Calculated properties

LiAg₂BiSe₄ in I4̄, No. 82 | GGA-PBEsol | electronic density of states near the Fermi level (within about 0.2 eV) 0.393 states/eV per atom
Ta₄NbGa₃ in I4/mmm, No. 139 | SG4 | electronic density of states near the Fermi level (within about 0.2 eV) 0.484 states/eV per atom
TiNi₃ in Pmmn, No. 59, pressure: 15 GPa | GGA-PBEsol (remark: doubtful: the average over energy may be far from the value at the Fermi level itself, and can even change the other way) | electronic density of states near the Fermi level (within about 0.2 eV) 0.445 states/eV per atom
TaFeAgO₆ in P312, No. 149, at the lattice parameters of TaRuAgO₆ | r²SCAN | electronic density of states near the Fermi level (within about 0.2 eV) 0.362 states/eV per atom | spin polarization ratio near the Fermi energy 35.08 % | maximum local spin moment 2.649 μ_B